compound, space group, theory, heat of formation [eV atom⁻¹]
Ta₂Hf₂Y₃LaN₁₀, P1, HSEsol, -1.70
Ca4GeSiO8, P21/m, r2SCAN+rVV10, -3.11
KB2C4N, P1, r2SCAN+rVV10, -0.44
Ti5Tc4Co2, Cmcm, DFT-r2SCAN, -0.47